Computed values

ωB97M-V//ωB97X-D3(BJ) gives the reactant complex of the gas-phase protolysis Ni(tmeda)Cl2 + CH3OH → Ni(tmeda)(CH3O)Cl + HCl (triplet; tmeda: tetramethylethylenediamine) (remark: not checked against measurements) a relative enthalpy at 298 K (vs. separated reactants) of -59.3 kJ/mol.

PBE0-D3(BJ)//ωB97X-D3(BJ) predicts that the reactant complex of the gas-phase ligand exchange AlH(CH3)2 + AlH(CH3)2 → AlH2(CH3) + Al(CH3)3 (S = 0) (remark: not checked against measurements) has a relative enthalpy at 298 K (vs. separated reactants) of -152.8 kJ/mol.